Calculated properties

Calculations on the band of the skeletal bend at CH bonded to two C and Hf (the 2nd highest in wavenumber of 3 such; 2 modes per cell) at the reacting site after the step O-H* + Hf(MeCp)2Me(OMe) → O-Hf(MeCp)2Me* + MeOH on α-cristobalite SiO2(101) slab bearing 4.9 single silanols (≡Si-OH) per square nanometer of surface (1.6 nm² cell) with GGA-PBEsol (remark: not checked against measurements; the product may have lower forms; rough, from few k-points) yield an absolute IR intensity A per cell (E ∥ surface, both directions summed) of 0.2 km/mol.
Calculations on the homogeneous gas reaction in which TiH(CH3)Cl2 and SiH4 swap ligands to yield TiH2(CH3)Cl and SiH3Cl with ωB97X-D3(BJ) yield a length of the reacting Ti–Cl bond in the first reactant of 2.18 Å, a Ti–Cl Mayer bond order in the first reactant (reacting bond) of 1.11, a Hirshfeld partial charge on the Ti atom of the first reactant of 0.47 e, a d(Si–H) of the reacting bond in the second reactant of 1.48 Å, a Si–H Mayer bond order in the second reactant (reacting bond) of 0.96 and a Hirshfeld charge on Si in the second reactant of 0.29 e.
With LC-ωPBE-D3(BJ)/SMD//B3LYP-D4, we obtain for Nb–O bond cleavage in NbO(OH)2-ONbO(OH)2 (a cluster model of Nb2O5) by HF in aqueous solution (3 further explicit waters, etchant at 1 mol/L, a path on which the metal first binds the new group) (remark: this method missed its lab check; includes the metal's uptake of water; the metal may hold too few waters; forms with a further bridge, which can be much lower, were left out) a G(reactant complex) − G(separated reactants) at 25 °C of -22.8 kJ mol⁻¹, a ΔG at 25 °C from the separated reactants to the first transition state (Nb–F bond formation with hydrogen transfer) of -9.6 kJ mol⁻¹, a Gibbs energy with respect to the infinitely separated reactants of the intermediate with the bond intact and a new group other than water coordinated to the metal at 25 °C of -59.6 kJ mol⁻¹, a Gibbs free energy of TS2 (Nb–O bond cleavage) relative to the separated reactants at 25 °C of -26.2 kJ mol⁻¹ and a G_rel of the product complex (25 °C, reference: infinitely separated reactants) of -37.4 kJ mol⁻¹.
Calculations on TaAl3 (space group I4/mmm) (D022 structure, in shear on (110) along [1-10], other stresses relaxed) with r²SCAN yield a strain along the plane normal under 1.4% shear of 0.0 %, a strain along the plane normal under 3.5% shear of 0.0 %, a strain along the plane normal under 7% shear of -0.1 %, a strain along the plane normal under 10.5% shear of -0.1 % and a strain along the plane normal under 14% shear of -0.2 %.
With r2SCAN+rVV10, we obtain for the reaction Ga-O + NH3 → Ga-NH2 + H-O of one molecule with one Ga-O bond in glassy InGaZnO4 (at one 1.91 Å bond picked for a low transition state, with the attacked Ga bonded to 5 O, and the leaving O to 2 Ga and 1 In at angles of 104° and 105° to the bond) (remark: a learned potential made the glass; other bonds change too) a ZPVE contribution to the reactant-complex energy (w.r.t. the infinitely separated molecule and glass) of 0.15 eV and a zero-point vibrational energy correction to the reaction energy (isolated molecule and bare glass as reactants) of 0.11 eV.
With LAK on r2SCAN geometries, we obtain for a Zn atom (bonded to 4 O; 3.37 Å from the defect) at an O vacancy (charge 0; the missing O was bonded to 1 Ga and 2 Zn; nearest metals Zn at 1.3 Å, Ga at 1.6 Å, Zn at 2.2 Å, Zn at 3.4 Å and Ga at 3.4 Å) in amorphous GaZnO_x (Ga/Zn = 1/2) (remark: such values missed their lab check; a learned potential made the glass) a zinc-67 quadrupolar coupling C_Q of -14.2 MHz.
Calculations on one impact of a neutral 75 eV Ar atom on pristine Si(100) in the p(2×2) asymmetric-dimer structure (incident along the normal, on a line that passes 1.79 Å from Si at the top and 0.84 Å from Si 1.4 Å below the top, slab at 0 K, depths below the host's highest atom, negative above it) with r2SCAN molecular dynamics (remark: one trajectory, not a mean) yield a kinetic energy of the substrate at t = 21.9 fs of 6.25 eV, a kinetic energy of the substrate at t = 22.8 fs of 9.65 eV, a kinetic energy of the substrate at t = 67.4 fs of 39.22 eV, a kinetic energy of the substrate at t = 218.9 fs of 17.70 eV, a kinetic energy of the substrate at t = 389.9 fs of 12.97 eV and a kinetic energy of the substrate at t = 503.9 fs of 13.16 eV.
With HSE, we obtain for Sb on Si's site near the interface of nitrided SiO2 on the polar faces of 4H-SiC (3.1 Å into the 4H-SiC from interface 1, the Si face, (0001), of 4H-SiC against nitrided SiO2) (remark: one site in one model; shallow levels aren't counted) a stable charge state at the VBM of 4H-SiC of 1 e and a thermodynamically stable charge state with the Fermi level at the 4H-SiC CBM of -1 e.
With r2SCAN-D4/SMD//B3LYP-D4, we obtain for HF/H3O⁺-mediated cleavage of the W–N bond in aqueous solution (oxidised tungsten nitride surface modelled as a WO2(OH)-NHWO2OH cluster) (3 further explicit waters, etchant at 1 mol/L, its parts already together, a path on which the metal first binds the new group) (remark: this method missed its lab check; the change with temperature is unreliable; the metal has fewer neighbors than in many solids, so may react far more easily than its film; the metal may hold too few waters; ωB97M-V's barriers on metals are below measured ones; forms with a further bridge, which can be much lower, were left out) a log10 of the reaction rate per bond in 1/s from the Eyring equation at 80 °C with the preassociated etchant complex at 1 M of 9.3.
With HSE06 ΔSCF, we obtain for an In atom (bonded to 5 O at 2.05 to 2.32 Å and 1 H at 2.13 Å; bonded to the added H; 3.3 Å into the amorphous In3GaZn2O8 from the interface) at an O vacancy with added 2 H (charge +2; 1.3 Å into the amorphous In3GaZn2O8 from the interface) in a stack of amorphous In3GaZn2O8 capped with amorphous HfO2 (remark: atoms' shifts narrowly missed their lab check; one small model of the interface) an In 3d chemical shift relative to the same atom in the absence of the defect of 0.49 eV.
With r2SCAN with semicore states, we obtain for an O atom (bonded to 3 Ga at 1.84 to 1.98 Å) (the lower in coupling of 2 such) in non-crystalline Ga2O3 (defect-free, quenched sample 5) (remark: such values missed their lab check; a learned potential made the glass) a ¹⁷O C_Q of 4.79 MHz.
With HSE, we obtain for the Ca-Mg pair (Ca_Al–Mg_Al) in wurtzite aluminum nitride (space group P63mc) (charge 0, spin 1, about Cs symmetry, nucleus: Mg with 4 N at 2.00 to 2.06 Å, part of the defect, 3.3 Å from the atom with the most spin) (remark: the ground state is unsure; the isotropic part lacks core polarization) a ²⁵Mg HFC principal component Aii (smallest in magnitude) of 1.84 MHz, a magnesium-25 hyperfine interaction along the principal axis of second-strongest coupling of 2.37 MHz and a ²⁵Mg HFC principal component Aii (largest in magnitude) of 2.47 MHz.
With rev-vdW-DF2, we obtain for the splitting of adsorbed Ta(NH2)I5 into adsorbed Ta(NH)I5 and one hydrogen adatom on the nitrogen-terminated (10-11) plane of epsilon-phase TaN (remark: this method missed its lab check; only an estimate, as no saddle converged) an activation energy from the adsorbed reactant of 0.31 eV.
Calculations on a Zn atom (neighbours O at 1.93, 1.97, 1.98 and 2.13 Å; nearest metal Zn at 2.78 Å; 2.7 Å from the defect) at interstitial H (charge +1; as a hydroxyl; nearest metals Zn at 2.5 Å, Zn at 2.5 Å, Zn at 2.7 Å, Zn at 2.7 Å and In at 2.8 Å) in amorphous InZnO_x (In/Zn = 1/2) with r²SCAN (remark: such values missed their lab check; a learned potential made the glass) yield a zinc-67 quadrupolar coupling C_Q of 22.7 MHz and an electric-field-gradient (EFG) asymmetry η of 0.63.
With a mean-field microkinetic model on r2SCAN+rVV10//rev-vdW-DF2 (worse than guessing on published processes), we obtain for the thermal ALD cycle Co(CH2CHCH2)(CO)3 → purge → Si2Cl6 → purge → H2 → purge for CoSi2 on the Co/Si-terminated (110) surface of CoSi2 (doses: 10 Pa for 2 s then 100 Pa for 10 s then 100 Pa for 10 s, with 5 s purges) (remark: this model missed its lab check; the model has no sink for the precursor's carbon, so any that stays limits growth; no growth of CoSi2, with solid SiC favoured; that may be false, as this functional puts deposition too far uphill) a net number of Co atoms deposited per unit area per cycle at 300 °C of 0.038 atoms/nm² and a net number of Si atoms deposited per unit area per cycle at 300 °C of 0.076 atoms/nm².
With LAK on r2SCAN geometries, we obtain for an O atom (bonded to 2 In and 1 Ga; 3.00 Å from the defect) at an O vacancy (charge 0; the missing O was bonded to 2 In and 2 Zn; nearest metals Zn at 1.6 Å, In at 1.9 Å, In at 2.4 Å, Zn at 2.6 Å and Ga at 3.3 Å) in amorphous In-Ga-Zn oxide (In:Ga:Zn = 1:1:2) (remark: such values missed their lab check; a learned potential made the glass) a ¹⁷O C_Q of 3.98 MHz.